The Hf-Hf pair (Hf_Al–Hf_Al) in 2H-aluminium nitride (charge 0, spin 1, about Cs symmetry, nucleus: Al with 4 N at 1.85 to 1.90 Å, 3.03 Å from the atom with the most spin) was studied in r2SCAN on HSE06 geometries (remark: the ground state is unsure), where its aluminum-27 nuclear quadrupole coupling eQV_zz/h equals -3.33 MHz and its spin-up minus spin-down electron count in the atom's Voronoi cell equals 0.039 electrons.
The Ge-Cl pair (Ge_Al–Cl_O) in corundum (aluminum(III) oxide) (charge -1, spin 1/2, about C1 symmetry, nucleus: Al with 6 O at 1.87 to 2.06 Å, 2.82 Å from the atom with the most spin) was studied in HSE06, where its aluminum-27 nuclear quadrupole coupling eQV_zz/h equals 3.03 MHz, its asymmetry parameter η equals 0.15, its spin-up minus spin-down electron count in the atom's Voronoi cell equals 0.064 electrons, its Ns↑ − Ns↓ in the atom's PAW sphere equals 0.005 electrons, its PAW-sphere p spin population of the atom equals 0.009 electrons and its integrated d spin density inside the atomic PAW sphere equals 0.007 electrons.